{"formula": "Cs2KNa2ReO6", "sg": "C2/m", "xc": "r2SCAN", "atomic volume [Å^3/atom]": 18.6}
{"formula": "Ni-Ga-Al compound NiGa2Al6", "sg": "P-62m, #189", "xc": "r2SCAN", "atomic volume [Å^3/atom]": 15.8}